Simulation summary

4H-SiC (space group P6_3mc), In_C defect, 4H, C(h) site, charge state +1, 2 unpaired electrons, free-carrier scattering neglected, defect concentration 1×10²⁰ cm⁻³
functional: PBEsol (partly with r2SCAN force constants) + T-matrix and Boltzmann transport
remark: the same calculation in r2SCAN missed its lab check on dopants that give free carriers; the defect's scattering is probably a little low; leaves out scattering by the defect's spin or reorientation; from a small supercell, whose images affect the defect strongly; sensitive to a small gap between the defect's levels
mean phonon-defect scattering rate at 2 THz (force-constant perturbation only): 0.82 ns⁻¹
mean phonon-defect scattering rate at 3 THz (force-constant perturbation only): 4.8 ns⁻¹
mean phonon-defect scattering rate at 4 THz (force-constant perturbation only): 22 ns⁻¹
mean phonon-defect scattering rate at 6 THz (force-constant perturbation only): 290 ns⁻¹
mean phonon-defect scattering rate at 8 THz (force-constant perturbation only): 190 ns⁻¹
mean phonon-defect scattering rate at 12 THz (force-constant perturbation only): 140 ns⁻¹

monoclinic Ga2O3, In_Ga defect, octahedral Ga site, neutral charge state, defect concentration 1 × 10²⁰ cm⁻³
functional: r2SCAN + T-matrix and Boltzmann transport
remark: this method missed its lab check
mean phonon-defect scattering rate at 1.5 THz (force-constant perturbation only): 0.37 ns⁻¹
mean phonon-defect scattering rate at 2 THz (force-constant perturbation only): 1.5 ns⁻¹
mean phonon-defect scattering rate at 3 THz (force-constant perturbation only): 9.0 ns⁻¹
mean phonon-defect scattering rate at 4 THz (force-constant perturbation only): 23 ns⁻¹
mean phonon-defect scattering rate at 6 THz (force-constant perturbation only): 23 ns⁻¹